Calculated properties

crystal, space group, functional, result
Ga6AlInAs7Sb, Cm, GW (G0W0@r2SCAN), computed VBM–CBM gap 1.1 eV
Al6AsN5, P31m, PET-OMAD-S (machine-learned potential), bulk modulus 164 GPa